C8H18O12U (space group P-1, #2) was studied in r2SCAN+rVV10, where its formation energy equals -1.0 eV per atom.